Calculated properties

We ran HSE on Ti₃MoIr₂ (space group #65) and found that its theoretical E_gap is 0.00 eV.
We ran CHGNet 0.3.0 (machine-learned potential) on WNi₄ (space group #87) (+2% uniaxial strain along [100], other dimensions held) (remark: without LO-TO splitting) and found that its highest phonon wavenumber at q = 0 (without LO–TO splitting) is 213 cm^-1.
We ran DFT-LDA on TaNiSi (space group #216) (-2% biaxial strain in the (001) plane) and found that its V/N is 14.1 Å³/atom.
We ran PET-MAD-S 1.6 (machine-learned potential) on LuScAl₄S₈ (space group #12) and found that its minimum optical phonon frequency ω_min at the Γ point (imaginary modes negative) is 86.15 cm^-1.
When ZrSi₂ (zirconium disilicide) (space group #63) (-2% biaxial strain in the (001) plane) is calculated with HSE, the density of states within about 0.2 eV of the Fermi energy is 0.175 states/eV per atom, the total energy per atom referenced to zero strain is 11.26 meV atom⁻¹ and the average in-plane stress (σxx + σyy)/2 (tensile > 0) is -5.666 GPa.
We ran BLYP on MnFeZn₄ (space group #123) and found that its density of states within about 0.2 eV of the Fermi energy is 0.555 states/eV per atom, its spin polarization P close to the Fermi level is -26.26 % and its largest atomic spin magnetic moment is 2.861 μ_B.
We ran GGA-PBEsol on ordered Mg₀.₆Zn₀.₂Cd₀.₂ (space group #44) and found that its incompressibility is 48 GPa.
We ran GGA-PBEsol on ZrTiN₂O (space group #12) and found that its V/N is 12.0 Å³/atom.
We ran HSE on MgHg2ZnTe4 (space group I-42m) and found that its theoretical E_gap is 1.15 eV.
When MgZr2In (space group Fm-3m) is calculated with r²SCAN, the density of states within about 0.2 eV of the Fermi energy is 0.796 states/eV per atom and the average Fermi velocity is 3.005 10⁵ m/s.
We ran PET-OMAD-S (machine-learned potential) on Cd₃SnSe₄ (space group #121) (on the lattice of Cd3ZnSe4) (remark: without LO-TO splitting) and found that its highest phonon wavenumber at q = 0 (without LO–TO splitting) is 230 cm^-1.
We ran GGA-PBEsol on TiWPtAl₃ (space group #38) and found that its density of states within about 0.2 eV of the Fermi energy is 0.364 states/eV per atom, its polycrystalline shear modulus in the Voigt-Reuss-Hill approximation is 82.38 GPa, its Young's modulus (Voigt–Reuss–Hill average) is 213.0 GPa, its Hill-averaged Poisson ratio is 0.293, its longitudinal wave velocity of the polycrystalline aggregate is 5.460 km/s and its transverse wave speed cT in a polycrystalline solid is 2.956 km/s.